Computed values

Q: What does PBEsol give for a neutral Na-on-Bi antisite defect in Na₂AcBiSe₄ (space group P2/m) (32-atom cell, from the pure elements)?
A: The formation energy E_f is 1.27 eV.

Task: estimate the PBEsol result for an AgCdAlTe₃(010) slab (space group Cm) (4.4 Å film).
Answer: valence band maximum below the vacuum level 5.22 eV

Q: What does HSE12s give for Zr₂N (space group P3̄m1)?
A: The electronic density of states near the Fermi level (within about 0.4 eV) is 0.628 states/eV per atom.

Task: estimate the HSE06 result for an AgCu₅(010) slab (space group Amm2) (3.9 Å film).
Answer: calculated band-gap energy 0.00 eV

Task: estimate the r2SCAN result for Ti₂Rh₅Si (space group Pbam).
Answer: electronic density of states near the Fermi level (within about 0.4 eV) 0.393 states/eV per atom

Q: What does r²SCAN+rVV10 give for a Sr₄RhAg₂(110) slab (space group C2/m) (13.2 Å film)?
A: The E_vac − E_F is 2.67 eV.

Q: What does optB88-vdW give for Pb replacing Bi in PdSn₆Bi₂ (space group P31m) (1 in 6)?
A: The electronic density of states near the Fermi level (within about 0.4 eV) is 0.440 states/eV per atom.

Task: estimate the PET-OMat-S (machine-learned potential) result for Cu replacing Au in TiAu₄Zn₃ (space group P4/mmm) (1 in 16).
Answer: substitutional energy 0.39 eV

Task: estimate the r²SCAN-L result for Ti substituting for Zr in Rb2Ag2ZrS2Se2 (space group C2) (1 in 4) (remark: doubtful: it includes the strain energy of another functional's geometry).
Answer: substitutional energy 0.41 eV

Q: What does r²SCAN+D3(BJ)-ATM give for a neutral Ba-on-Bi antisite defect in BaAu₃Bi₃ (space group P6₃/m) (28-atom cell, from the pure elements) (remark: doubtful: it includes the strain energy of another functional's geometry)?
A: The formation energy E_f is -2.01 eV.

Task: estimate the HSE06 result for TlCuSe (space group P4/nmm).
Answer: calculated smallest valence-to-conduction band gap at the same k-point 1.544 eV

Task: estimate the r²SCAN+D3(BJ) result for a neutral P vacancy (site 1 of 4) in Ga3Al3P4As2 (space group P3m1) (48-atom cell, from the pure elements) (remark: doubtful: it includes the strain energy of another functional's geometry).
Answer: formation energy E_f 3.75 eV

Q: What does PBEsol give for Sb replacing Te in Mg₂Cd₂S₃Te (space group P3m1) (1 in 4) (remark: doubtful: the moment doesn't fit the electron count, so bands are partly filled on this k-mesh)?
A: The calculated E_LUMO − E_HOMO is 0.000 eV.

Experiment gives Ag (Fm-3m) a mean surface energy of 1.14 J/m² (crystal-vapour).
Task: estimate the r2SCAN result for the (311) surface of Ag (space group Fm-3m) (15.9 Å film).
Answer: surface energy σ 1.09 J m⁻²

Task: estimate the PBEsol result for Mg₂Zn₃S₄O (space group C2).
Answer: longitudinal sound speed in the polycrystalline material 5.731 km s⁻¹, isotropic aggregate V_S 2.828 km s⁻¹ and θ_D from the mean sound velocity 358.6 K

Task: estimate the HISS result for zirconium orthogermanate (space group P4/nbm).
Answer: CBM effective mass 1.22 m0

Task: estimate the HSE06 result for neutral interstitial O in Ru₃PtNi₃Ge₄ (space group P3m1) (33-atom cell).
Answer: electronic density of states near the Fermi level (within about 0.4 eV) 0.404 states/eV per atom

Task: estimate the WC result for the (001) surface of V8Mo4Cr (space group C2/m) (9.1 Å film).
Answer: electronic density of states near the Fermi level (within about 0.2 eV) 1.067 states/eV per atom

Measurements on undoped GeO2 (hexagonal, quartz type, P3121) find a band gap of 6.6 eV.
Task: estimate the HSE06 result for Li replacing Ge in quartz-type germanium(IV) oxide (1 in 9).
Answer: calculated widest gap in the density of states around E_F 1.840 eV, calculated E_LUMO − E_HOMO 1.824 eV, total spin magnetic moment of the cell 3 μB and maximum local spin moment 0.800 μB

Task: estimate the revPBE0 result for Ag replacing Nb in Ba₂LaNbO₆ (space group C2/m) (1 in 4) (remark: doubtful).
Answer: calculated widest gap in the density of states around E_F 2.676 eV

Q: What does PBEsol give for Zr₃NiIrPdAl₃ (space group P6̄)?
A: The optical reflectivity at a wavelength of 589 nm is 61.42 %, the index of refraction at 589 nm is 3.584, the imaginary refractive index (589 nm) is 4.019, the index of refraction at 193 nm is 1.363 and the imaginary refractive index (193 nm) is 2.086.

Experiment gives LiNbO3 (R3c) an optical gap of 3.9 eV (single crystal, 298 K, approximate, absorption edge near 320 nm, undoped, unreduced).
Task: estimate the HSE06 result for Zr replacing Li in ferroelectric lithium metaniobate (space group R3c) (1 in 8) (remark: doubtful).
Answer: calculated widest gap in the density of states around E_F 4.251 eV, total spin magnetic moment of the cell 0.250 μB and maximum local spin moment 0.050 μB

Task: estimate the PBEsol result for neutral interstitial H in strontium tin oxide (space group P2₁/m) (30-atom cell) (remark: doubtful: the moment doesn't fit the electron count, so bands are partly filled on this k-mesh).
Answer: total spin magnetic moment of the cell 0.889 μB and maximum local spin moment 0.152 μB

Task: estimate the r2SCAN result for Pd replacing Ta (7-fold site) in Ta₃B₄ (space group Immm) (1 in 15).
Answer: lattice parameter a 3.117 Å, b 3.295 Å, lattice parameter c 14.03 Å, mean dopant–neighbour distance over the 7 closest atoms 2.413 Å and relative change in mean atomic volume -0.153 %